Formula; System; Functional; Remark; Mean energy of the lowest majority-spin Ce f level in the conduction band (above the valence band edge) [eV]; Bottom of the lowest majority-spin Ce f level in the conduction band (above the valence band edge) [eV]; Top of the lowest majority-spin Ce f level in the conduction band (above the valence band edge) [eV]; Filling of the lowest majority-spin Ce f level in the conduction band [%]; Share on Ce of the lowest majority-spin Ce f level in the conduction band [%]
MgZnO2 (Pmc21) with 12.5% of the Zn sites occupied by Ce (2.6×10²¹ cm⁻³); ordered alloy, periodic array of neutral dopants, at the undoped r2SCAN lattice, no spin-orbit coupling; LAK on r2SCAN geometries; not checked against measurements; 3.70; 3.66; 3.75; 100; 97